Calculated properties

We ran RPBE on r2SCAN geometries on interstitial Ta in amorphous W₂N (atom relaxed after insertion at the largest voids, unweighted mean over sites) (remark: not checked against measurements; a learned potential made the glass; the glass settled further at some sites) and found that its E_sol (ref. bulk Ta) is -0.32 eV.
When tetrakis(tert-butoxo)hafnium adsorbed on a full inhibitor layer of butanethiol (bound by BuSH + OH* → C4H9S* + H2O; 3.3 per nm²), less one molecule per cell, on amorphous HfO2 with 6.7 OH per nm² (1.19 nm² cell) is calculated with ωB97M-V//r2SCAN+rVV10 (remark: not checked against measurements; crowded by its periodic images; one patch of a glass that a learned potential made), the molecular adsorption energy (negative if bound) is -1.24 eV.
When the dissociation of NiF(OH) into Ni(OH) and F in the gas phase is calculated with CCSD(T)//ωB97X-D3(BJ) (remark: not checked against measurements; spin-contaminated), the BDE(0 K) is 5.25 eV.
When the reaction Ge2H6(g) + Cl* → GeH3* + GeH3Cl(g) (exchange with a surface group; the two bonds swap partners) at a surface Ge atom next to Ge on Si(001)-(2×1):Cl (surface cell area 2.36 nm²) is calculated with rev-vdW-DF2//r2SCAN+rVV10 (remark: not checked against measurements; includes a rearrangement after desorption), the overall energy barrier including desorption (largest rise from any state to a later one) is 1.98 eV.
We ran LAK on r2SCAN geometries on an O atom (bonded to 2 In and 1 Ga; 3.55 Å from the defect) at an O vacancy holding one H (charge +1; as H on metal; the missing O was bonded to 4 In; nearest metals In at 2.0 Å, In at 2.3 Å, In at 2.5 Å, In at 2.7 Å and In at 3.6 Å) in amorphous In-Ga-Zn oxide (In:Ga:Zn = 2:1:1) (remark: such values missed their lab check; a learned potential made the glass) and found that its ¹⁷O NMR quadrupolar coupling parameter C_Q is 4.40 MHz.
We ran r2SCAN+rVV10//rev-vdW-DF2 on SiH₂N(CH₃)₂ on Si-terminated MnP-type RhSi(011), axes b < a < c (remark: the same calculation in rev-vdW-DF2 missed its lab check) and found that its energy of formation from CH₄(g), NH₃(g), SiH₄(g) and H₂(g) is -0.73 eV.
We ran ωB97M-V/SMD//B3LYP-D4 on the aqueous SiF₃-GeH₃ + HF₂⁻ reaction (Si–Ge cleavage, SiGe cluster model) (with 3 extra explicit water molecules and 1 M etchant, via an associative route) (remark: this method missed its lab check) and found that its Gibbs free energy of the reactant complex relative to the separated reactants at 25 °C is 18.2 kJ/mol, its Gibbs free energy change at 25 °C from the separated reactants to transition state 1 (Si-F bond-forming step) is 20.1 kJ/mol, its G_rel of the 1st intermediate (adduct, T = 25 °C, referenced to separated reactants) is -13.4 kJ/mol, its free energy of the second transition state (Si–F bond formation and hydrogen transfer) with respect to the isolated reactants at 25 °C is 2.7 kJ/mol, its Gibbs free energy of the second intermediate (adduct) relative to the separated reactants at 25 °C is -13.3 kJ/mol and its free energy at 25 °C of the third activated complex (cleavage of the Si-Ge bond) with the separated reactants taken as zero is 23.9 kJ/mol.
We ran r²SCAN on an In atom (bonded to 6 O; 3.38 Å from the defect) at an O vacancy holding two H (charge 0; as two H on metals; the missing O was bonded to 1 In and 2 Ga; nearest metals Ga at 1.6 Å, In at 2.2 Å, Ga at 2.5 Å, Zn at 2.9 Å and Ga at 3.6 Å) in amorphous InGaZnO4 of low density (5.53 g/cm³) (remark: not checked against measurements; a learned potential made the glass; with the core hole its sign may differ) and found that its initial-state In 1s binding energy relative to the average for indium in the defect-free film is -0.07 eV and its initial-state In 1s core-level shift (CLS) from the same atom's binding energy in the pristine structure is -0.12 eV.
We ran r2SCAN+rVV10 on a freestanding Hf₀.₅Zr₀.₅O₂ membrane with (001) faces and 6 cation layers, derived from the polar oIII polymorph (Pca2_1) (polar axis c, Hf and Zr in alternate planes, 1×2 cell, with 2 × (OH⁻ added on the positive face and H⁺ added on the negative face), doped with 2 La for Hf and 1 O vacancy per 53 Å² cell, dopants in the outermost cation layer at the polarization's positive face) (remark: not checked against measurements; includes a lasting rearrangement of the host) and found that its average effective coordination number of La is 6.2, its average La bond length is 2.460 Å, its avg. La partial charge (Bader) is 2.17 e, its La–La nearest-neighbour separation is 3.69 Å, its d_min(La–V_O) is 2.23 Å and its change in bond vectors far from the dopant atoms (mean) is 0.02 Å.
When Cl atom transfer from adsorbed SiCl₂ to the Si-terminated TaSi₂(101̄2) surface, leaving SiCl* is calculated with rev-vdW-DF2 (remark: not checked against measurements), the ΔE of reaction with adsorbates at infinite separation is -0.74 eV.
When the reaction MoO2Cl2 → MoOCl2* + O* on Ru(0001), with a full layer of H in fcc hollows (1.01 nm² cell) is calculated with RPBE//r2SCAN+rVV10 (remark: not checked against measurements), the reaction energy from the separated reactants to the adsorbed products, with the surface annealed is 1.85 eV.
We ran r2SCAN on r2SCAN+rVV10 geometries on a Si atom (bonded to 3 C and Cl) of intact adsorbed SiMe3Cl on adsorbate-free Co(0001) (adsorbate coverage of 1.19 per nm²) (remark: at best metastable, as a reacted form is lower; the hole is probably overscreened in this small cell) and found that its q_Bader(Si) with the core hole (hole charge included) is 1.80 e and its Bader electrons gained by the adsorbate upon core-hole creation (overestimates the charge transfer) is 0.47.
We ran PBE0-D3(BJ)//ωB97X-D3(BJ) on Br-atom loss on electron ionization of gaseous YBr₃ (products: YBr₂⁺ + Br + 2 e⁻) (remark: not checked against measurements) and found that its 0 K thermochemical limit for the reaction is 11.13 eV.
When a P4mm BaTiO₃(001) slab between two RuO₂-terminated SrRuO₃(001) electrodes held at the same potential (17 cation planes thick, ending in BaO, cubic perovskite SrRuO3 strained to fit the film, abrupt single-domain model, with Sr in place of all the outermost cations at its top interface, polarized toward the top interface, planes counted from the interface that the polarization points away from) is calculated with r2SCAN+rVV10 (remark: not checked against measurements), the layer-resolved out-of-plane cation–anion polar shift (cation layer 13) is 0.07 Å, the layer-resolved out-of-plane cation–anion polar shift (cation layer 14) is 0.09 Å, the layer-resolved out-of-plane cation–anion polar shift (cation layer 15) is 0.07 Å, the layer-resolved out-of-plane cation–anion polar shift (cation layer 16) is 0.05 Å and the layer-resolved out-of-plane cation–anion polar shift (cation layer 17) is 0.07 Å.
We ran r²SCAN on the 113° asymmetrical (1̄ 0 2)/(0 2 1̄) grain boundary of NiSi (MnP structure) (remark: not checked against measurements) and found that its grain boundary energy is 1.21 J/m^2.
We ran RPBE//rev-vdW-DF2 on CCCCC adsorbed on Ru/Si-terminated CsCl-type RuSi(110) (remark: the same calculation in rev-vdW-DF2 missed its lab check) and found that its ΔE_form (ref. CH₄(g) and H₂(g)) is 11.72 eV.
We ran rev-vdW-DF2//r2SCAN+rVV10 on the etch step (*O)SiF3 + HF(g) + H2O(g) → *OH + H2O(g) + SiF4(g) (HF breaking the last Si-O back bond, with H2O as the proton's relay; once the site has reacted with 1 HF) on α-quartz SiO₂(0001) slab terminated with 9.7 fluorine atoms per nm² (1.44 nm² supercell) (remark: r2SCAN+rVV10 missed its lab check on barriers; a higher saddle may lie on the way; the saddle covers only a later part of the step) and found that its activation barrier relative to the adsorbed reactants is 0.99 eV, its barrier height relative to the separated reactants is 0.27 eV and its overall energy barrier (largest increase from any state to a subsequent one, including desorption) is 0.99 eV.
When an O atom (neighbours Ga at 1.80 Å (which has 3 O), Ga at 1.91 Å (5 O), Zn at 1.95 Å (5 O); 2.93 Å from the defect) at an O vacancy holding one H (charge 0; as H on metal; the missing O was bonded to 3 Ga; nearest metals Ga at 1.9 Å, Ga at 1.9 Å, Ga at 2.0 Å, Ga at 3.6 Å and Zn at 3.7 Å) in amorphous oxide of Ga and Zn in the atomic ratio 5:1 is calculated with r²SCAN (remark: a learned potential made the glass; this form is never the stable one in HSE06), the s-channel spin population in the atom's projector augmented-wave sphere is 0.005 electrons and the p contribution to the atom's net spin in its projector augmented-wave (PAW) sphere is 0.051 electrons.
When migration of the B interstitial in cubic AlRh (space group #221) (rate-limiting transition state for 3D diffusion, B with 2 Al and 4 Rh neighbors) is calculated with r²SCAN, the nearest B–Al separation is 1.96 Å, the nearest B–Rh separation is 2.03 Å, the distance between the B atom and the closest Al site of the perfect lattice is 1.55 Å and the site-to-site distance d for the B jump is 1.49 Å.
When the O atom (of those within 4 Å) whose 1s level changes most at an O vacancy holding one H (charge +1) in amorphous In-Ga-Zn-O (In:Ga:Zn = 10:1:1) is calculated with r2SCAN ΔSCF (remark: not checked against measurements; a learned potential made the glass), the 1σ scatter in ΔE_B(O 1s) over 12 sites is 0.34 eV.
When the gas-phase reaction Mo(C4H6)(CO)4 → Mo(C4H6)(CO)3 + CO (C4H6: butadiene) is calculated with PBE0-D3(BJ), the Mo-C bond length to the leaving ligand in the reactant is 2.048 Å, the Wiberg-Mayer bond order to the leaving group (total) is 0.75, the relaxed force constant of the cleaved bond, before cleavage is 206 N/m, the QTAIM charge of the leaving ligand in the reactant is -0.22 e and the electronic dissociation energy to unrelaxed fragments is 177 kJ/mol.
When cubic InP (space group #216) (relaxed shear on the (111) plane in the [112̄] direction at a fixed hydrostatic pressure of −2 GPa, stress and strain measured from equilibrium at that pressure) is calculated with r²SCAN, the ΔV/V_0 at shear strain γ = 1.4% is 0.0 %, the ΔV/V_0 at shear strain γ = 3.5% is 0.0 %, the ΔV/V_0 at shear strain γ = 7% is -0.1 %, the ΔV/V_0 at shear strain γ = 10.5% is -0.3 %, the ΔV/V_0 at shear strain γ = 14% is -0.6 % and the ΔV/V_0 at shear strain γ = 17.5% is -0.9 %.
When an O atom (neighbours Ga at 1.84 Å (which has 3 O), Ga at 1.86 Å (4 O), Zn at 2.03 Å (4 O); 2.85 Å from the defect) at an O vacancy (charge +1; the missing O was bonded to 2 Ga and 2 Zn; nearest metals Ga at 1.8 Å, Ga at 1.9 Å, Zn at 2.5 Å, Zn at 2.7 Å and Zn at 3.3 Å) in amorphous In-Ga-Zn oxide (In:Ga:Zn = 1:1:4) is calculated with HSE06 on r2SCAN geometries (remark: a learned potential made the glass; it may ionize in a larger cell; this form is never the stable one in HSE06), the s-channel spin population in the atom's projector augmented-wave sphere is 0.006 electrons and the p contribution to the atom's net spin in its projector augmented-wave (PAW) sphere is 0.037 electrons.
When the third intermediate in the aqueous cleavage of the Si-O bond of Si(NHSiH3)2(OH)-OSiH3 (a cluster model of silicon oxynitride) by water (helped by H3PO4) (3 further explicit waters, etchant at 1 mol/L, associative path; at this point: adduct) is calculated with ωB97M-V/SMD//B3LYP-D4, the Wiberg bond index of the Si–O bond to the leaving group is 0.39, the charge of the central Si in Knizia's intrinsic atomic orbital scheme is 1.80 e and the q_IAO(leaving O) is -0.87 e.